zinc-blende GaAs [F-43m], Ti on Ga's site, charge -1, 2 unpaired electrons; r2SCAN; Ti off-centering distance d_off 0.00 Å